Computed values

compound & symmetry & case & method & remark & net magnetic moment [μB/atom] \\
\hline
lithium iron tin oxide LiFeSn2O6 & R3, #146 & - & MS-B86bl & - & 0.5 \\
chromium titanium tantalum nitride CrTi2TaN4 & P2/m, #10 & - & r²SCAN-L & - & 0.3 \\
calcium cobalt tungsten oxide Ca2CoWO6 & Fm-3m, #225 & - & DFT-LDA & - & 0.3 \\
Pt2Co3Cu3 intermetallic & C222, #21 & - & PBEsol+SOC & - & 0.7 \\
cesium rhenium chloride CsReCl6 & - & (11-20) surface slab, about 14 Å thick (on the ordered crystal's own axes), with Br for the outermost Cl & HSE06 hybrid DFT & - & 0.2 \\
MnAsS4 & C2/m & - & r²SCAN+rVV10 & - & 0.4 \\
CaFe2SiP & - & (100) surface slab, about 8 Å thick, with Ba for the outermost Ca & DFT (PBEsol) & - & 0.3 \\
manganese gallium germanide Mn2Ga2Ge & P-3m1, #164 & - & HSE06 hybrid DFT & - & 1.1 \\
Fe2PtAu intermetallic & - & (110) surface slab, about 8 Å thick, with Li for the outermost Au & r2SCAN meta-GGA & - & 1.7 \\
cesium calcium manganese chloride CsCaMnCl6 & C2, #5 & (100) slab, 3.5 Å film & PBEsol+SOC & - & 0.4 \\
rubidium rhenium chloride Rb2ReCl6 & Fm-3m, #225 & (111) slab, 11.5 Å film & r2SCAN meta-GGA & not the ground state & 0.3 \\
Co2PdNi2 intermetallic & - & (10-11) surface slab, about 9 Å thick (on the ordered crystal's own axes), with Pt for the outermost Pd & DFT-LDA & - & 1.0 \\